Calculations on the transition state for the gas-phase protolysis reaction TaBr₄Cl + HCl → TaBr₃Cl₂ + HBr (on the S = 0 spin surface) with ωB97X-D3(BJ) yield a Ta-Br distance (breaking bond) of 2.73 Å, a breaking-bond Ta-Br MBO of 0.58, a H-Cl distance (breaking bond) of 1.59 Å, a breaking-bond H-Cl MBO of 0.40, a length of the forming Ta–Cl bond of 2.54 Å and a Mayer bond order (MBO) of the Ta–Cl bond being formed of 0.65.
Calculations on the bimolecular gas-phase exchange TaBr₅ + TiCl₄ → TaBr₄Cl + TiBrCl₃ with ωB97X-D3(BJ) yield a length of the reacting Ta–Br bond in the first reactant of 2.46 Å, a Mayer bond order (MBO) of the reactive Ta–Br bond in the first reactant of 1.15, a first reactant's Hirshfeld charge on tantalum of 0.48 e, a R_Ti–Cl (reacting bond in reactant 2) of 2.16 Å, a Mayer bond order in reactant 2 of the Ti–Cl bond involved in the reaction of 1.20 and a Hirshfeld charge of the titanium atom in the second reactant of 0.42 e.